clean TiN(100), reaction MoF6 → MoF5* + F* at a full inhibitor layer of 3-hexyne (bound by hexyne → C6H9* + ½ H2; 2.8 per nm²), less one molecule per cell,, surface cell area 1.78 nm² by rev-vdW-DF2//r2SCAN+rVV10 (remark: not checked against measurements; an unconfirmed saddle; its electronic state is in doubt) -> ΔE‡ relative to the separated reactants -3.54 eV, activation barrier relative to the adsorbed state 0.46 eV, ΔE$_{TS}$ = E$_{TS}$(with inhibitor) − E$_{TS}$(without inhibitor), best site on each surface 0.08 eV